Computed values

1. ordered In₁.₅Al₁.₅NAs₂ in P3m1, substitutional sulfur impurity at the arsenic site (site 3 of 4), 1/12 substitution: PBEsol electronic DOS in a window of about ±0.4 eV centered on the Fermi energy 0.107 states/eV per atom
2. MgAgCl3 in R-3, (11-20) surface, 13.0 Å film: PBEsol ionization energy 6.94 eV
3. Cr₂GaN in R3m, (112̄0) face, slab thickness = 4.2 Å: r2SCAN (remark: doubtful) electronic DOS in a window of about ±0.2 eV centered on the Fermi energy 0.391 states/eV per atom, near-E_F spin polarization 67.06 %
4. Hf2WIrO8 in Cmmm, neutral O vacancy (next to 2 Hf and 1 Ir), 24-atom cell: r2SCAN average outward breathing displacement of the defect's nearest neighbours -0.324 Å, maximum change in position of a host atom 0.573 Å
5. HfSSe in C2/m, 2D form, 2-layer: vdW-DF-cx ionization energy 5.91 eV
6. MgFe2P2O8 in P1, neutral O vacancy (site 7 of 8), 26-atom cell: r2SCANh net spin magnetic moment per cell 16 Bohr magnetons, highest spin magnetic moment among all atomic sites 3.757 Bohr magnetons
7. Ba₃In₂Bi₄ in C2/m, (010) face, slab thickness = 4.9 Å: HSE06 (remark: doubtful: this k-mesh is coarse for a metal) electron affinity (EA) 2.83 eV
8. Hf3ZrNb2N6 in P-6m2, neutral Hf vacancy (site 1 of 2), 48-atom cell, from the pure elements: PBEsol ΔE_f 2.77 eV
9. Ti3Pd3GeSi2 in Imm2: r2SCAN median optical excitation energy 2.695 eV
10. In2AsBi in I-42d, (110) surface, 4.6 Å film: PBEsol electron affinity (EA) 3.64 eV
11. Ti₄BN₂ in Cmcm, neutral titanium monovacancy (next to 3 N), 42-atom supercell: r2SCAN average outward breathing displacement of the defect's nearest neighbours 0.082 Å, maximum change in position of a host atom 0.144 Å
12. TiCoNiZn in F-43m: MS-PBEl electronic DOS in a window of about ±0.4 eV centered on the Fermi energy 0.728 states/eV per atom
13. WMo₂Al in Fm3̄m, neutral aluminum antisite on the molybdenum site, 32-atom supercell: PBEsol electronic DOS in a window of about ±0.4 eV centered on the Fermi energy 0.850 states/eV per atom
14. CaRuCuSi₂ in I4̄m2, (100) face, slab thickness = 11.9 Å: HSE06 (remark: doubtful: it includes the strain energy of another functional's geometry) surface energy γ 1.47 J m⁻²
15. ordered Cd₀.₅Hg₀.₅Te in Pnma, (001) face, slab thickness = 6.0 Å: PBEsol ionization energy 4.67 eV
16. CaIr₄Si₂ in P4₂/mnm, neutral iridium monovacancy, supercell size: 28 atoms, reference: pure elements: r2SCAN ΔE_f 1.85 eV
17. K₃NbO₂Se₂ in Fmm2: SCAN m_e* 1.05 mₑ
18. La₂Pt₃SnSi₄ in P4̄m2, neutral platinum antisite on the silicon site (site 2 of 3), 30-atom supercell: PBEsol electronic DOS in a window of about ±0.4 eV centered on the Fermi energy 0.338 states/eV per atom
19. Cs₂SrMnBr₆ in P3̄m1: PET-OMat-S (machine-learned potential) V/N 41.1 Å3/atom
20. Ta₄AlGe in I422, (100) face, slab thickness = 12.5 Å: PET-OMAD-S (machine-learned potential) surface energy γ 2.74 J m⁻²
21. stannite Cu2ZnSiTe4 in I-42m, As substituting for Te, 1 in 16: r2SCAN unit-cell edge length a 5.932 Å, c lattice constant 11.89 Å, ⟨d_NN⟩ (dopant site, 4-fold coordination) 2.374 Å, change in average atomic volume -1.791 %
22. Y2Al3 in Cmcm: r2SCAN calculated E_gap 0.00 eV
23. LaZrPd₂Sb₂ in P3̄m1, (101̄0) face, slab thickness = 7.9 Å: PBEsol electronic DOS in a window of about ±0.2 eV centered on the Fermi energy 0.600 states/eV per atom
24. Tl₂ZnF₄ in I4/mmm, (100) face, slab thickness = 6.2 Å: PBEsol ionization energy 5.97 eV